We ran PBEsol on the point defect C_N in Mo1 N2 Zr1 (P-6m2, hexagonal) (1 out of 18) and found that its average DOS within approximately ±0.4 eV of the Fermi level is 0.517 states/eV per atom.
When Al2 B1 N3 (Cm, monoclinic) is calculated with PBE, the formation enthalpy is -1.1 eV atom⁻¹.
We ran PET-OMAD-S (machine-learned potential) on Ag1 Au1 Cu1 Sn1 (P3m1, trigonal) and found that its cell volume per atom is 19 A^3/atom.
When the cotunnite-type calcium dihydride(010) surface (3.5 Å slab) is calculated with HSE06, the calculated minimum direct band gap is 4.701 eV.
When a (110)-cut slab of gallium(III) phosphide (slab thickness of about 10 Å) is calculated with PBEsol, the electron affinity χ is 4.5 eV.
We ran MACE-MPA-0 (machine-learned potential) on ordered Hf₀.₅Ti₀.₅N (Pmmn, orthorhombic) and found that its bulk elastic modulus is 274 GPa.
We ran Stillinger-Weber (force field) on ordered Cd₀.₅Zn₀.₅S (P6₃mc, hexagonal) and found that its cell volume per atom is 22 A^3/atom.
When the germanium-III(001) surface (H-terminated 10.5 Å slab) is calculated with HSE06@PBE, the ionization potential (IP) is 5.3 eV.
When the pyrite-type iridium(IV) sulfide(001) surface (11.3 Å slab) is calculated with PBEsol, the specific surface energy is 0.7 J/m2.
When the (10-10) surface of InAlO3 (P63/mmc) (8.5 Å film) is calculated with r2SCAN, the electron affinity χ is 3.9 eV.
Experiment gives bulk ZrO2 (phase not stated) a band gap of 5.8 eV (indirect). When the ferroelectric orthorhombic zirconium oxide(100) surface (5.3 Å slab) is calculated with HSE06@PBE (remark: doubtful: the cells may differ in a second way, such as a distortion that only some of them made, so their differences needn't come from the stated change), the calculated band gap Eg is 5.7 eV.
When the (010) surface of GaAl2P2As (Imm2) (7.8 Å film) is calculated with r²SCAN+D3(BJ), the electron affinity χ is 4.2 eV.
When the L12 Pt₃Zn(111) surface (Pm-3m, cubic) (6.7 Å slab) is calculated with optB88-vdW (remark: doubtful: it includes the strain energy of another functional's geometry), the specific surface energy is 1.7 J/m2.
We ran PBEsol on the wurtzite magnesium selenide(10-10) surface (P6₃mc, hexagonal) (7.3 Å slab) and found that its ionization potential (IP) is 6.3 eV.
We ran PW91 on the Si2 Ta1 Ti1(100) surface (Cmmm, orthorhombic) (5.4 Å slab) and found that its electron work function is 4.2 eV.
When the neutral point defect V_S (next to 4 Cd and 2 Pb) in Cd4 Pb1 S5 (C2/m, monoclinic) (30-atom simulation cell, with respect to the elemental phases) is calculated with PBEsol, the ΔEf is 2.4 eV.
We ran HSE06@PBE on the As1 B1 In1 P1(100) surface (Pmn2₁, orthorhombic) (7.4 Å slab) and found that its electron affinity χ is 3.8 eV.
We ran PBEsol on the iron orthotantalate(001) surface (P2₁/c, monoclinic) (5.1 Å slab) (remark: not the ground state) and found that its net magnetization is 0.8 μ_B/atom.
We ran revPBE+D3(BJ) on the CrB-type calcium monosilicide(001) surface (5.8 Å slab) and found that its average DOS within approximately ±0.2 eV of the Fermi level is 1.092 states/eV per atom.
We ran GLLB-SC on a 2D slab of lead(II) selenide (Cmcm, orthorhombic) (2 layers thick) and found that its me* is 0.15 m_0.
When the neutral point defect Ta_Al in Al3 Sc2 Ta2 (Cmmm, orthorhombic) (28-atom simulation cell, with respect to the elemental phases) is calculated with optB88-vdW (remark: doubtful: it includes the strain energy of another functional's geometry), the ΔEf is 1.7 eV.
We ran PBE+D3(BJ) on a 2D slab of Bi1 Sb3 Se2 Te4 (Pm, monoclinic) (2 layers thick) and found that its cleavage energy Ecl is 0.5 J/m2.
We ran PET-OMAD-S (machine-learned potential) on the cubic trisodium bismuthide(110) surface (10.8 Å slab) and found that its specific surface energy is 0.3 J/m2.
We ran PBE on the point defect Sn_Sb in ordered AlAs₀.₈Sb₀.₂ (I-4, tetragonal) (1 out of 4) and found that its energy of substitution is 1.6 eV.
When the (001) surface of YNbO4 (P2/c) (7.9 Å film) is calculated with PBEsol, the electron affinity χ is 3.6 eV.
When the CsCl-type nickel monoaluminide(110) surface (6.1 Å slab) is calculated with LDA (remark: doubtful: it includes the strain energy of another functional's geometry), the specific surface energy is 2.0 J/m2.
When the Mg2 O3 Zn1(001) surface (Immm, orthorhombic) (18.1 Å slab) is calculated with PW91, the electron affinity χ is 2.6 eV.
We ran PBEsol on cesium nickel trichloride (P6₃/mmc, hexagonal) and found that its net magnetization is 0.4 μ_B/atom.
We ran PBEsol on Ir2 Pd3 (Immm, orthorhombic) and found that its formation enthalpy is 0.1 eV atom⁻¹.
We ran PBEsol on the neutral point defect Rhᵢ in metallic rhodium (27-atom supercell) and found that its average DOS within approximately ±0.4 eV of the Fermi level is 1.267 states/eV per atom.
When ordered CdSe₀.₅Te₀.₅ (P3m1, trigonal) is calculated with PBE, the cell volume per atom is 33 A^3/atom.
We ran PBE+D3(BJ) on Sb substituting for Se (site 1 of 3) in In2Ga2Se3Te (P3m1) (1 in 12) and found that its a-axis length is 4.008 Å, its cell parameter along the c axis is 16.22 Å, its avg. dopant–NN distance (3 neighbors) is 2.769 Å and its relative change in mean atomic volume is 0.648 %.